LDA run on orthorhombic PdNiGaAs (010) surface (Pmn2_1, orthorhombic), film thickness 11.3 Å finished: DOS within ~0.2 eV of EF = 0.486 states/eV per atom